Computed values

tetragonal ZrSiS (space group P4/nmm, no. 129), neutral vacancy on the Zr sublattice, Zr-rich limit; r2SCAN meta-GGA; formation energy before relaxation 4.75 eV; change in total magnetization 0.0 Bohr magnetons
Zr4AgC3 (space group P63/mmc), neutral C vacancy, site 2a at 0 0 0, C-rich; r2SCAN meta-GGA; formation energy before relaxation 2.70 eV; change in total magnetization -0.4 Bohr magnetons
Zn2TiO4 (space group P4322), neutral Ti vacancy, Ti-rich; r2SCAN meta-GGA; formation energy before relaxation 16.08 eV; change in total magnetization 2 Bohr magnetons
TiP (space group P63/mmc), neutral P vacancy, site 2c at 1/3 2/3 0.25, P-rich; r2SCAN meta-GGA; formation energy before relaxation 3.93 eV; change in total magnetization 0.0 Bohr magnetons
Gd2GeO5 (space group P21/c), neutral Ge vacancy, Ge-rich; r2SCAN meta-GGA; formation energy before relaxation 11.46 eV; change in total magnetization 2 Bohr magnetons
orthorhombic LaInOSe2 (space group Aem2, no. 39), neutral vacancy on the Se sublattice, 4c site (0.21, 0.25, 0.5), under Se-rich conditions; r2SCAN meta-GGA; formation energy before relaxation 2.27 eV; change in total magnetization 0.0 Bohr magnetons
orthorhombic Mn2(PO4)Cl (space group Pna21, no. 33), neutral vacancy on the P sublattice, P-rich limit; r2SCAN+U; formation energy before relaxation 15.87 eV; change in total magnetization 1 Bohr magnetons
413 MAX phase AlTi4N3, neutral vacancy on the Ti sublattice, 4f site at (1/3, 2/3, 0.05), Ti-rich limit; r2SCAN meta-GGA; formation energy before relaxation 4.38 eV; change in total magnetization 0.0 Bohr magnetons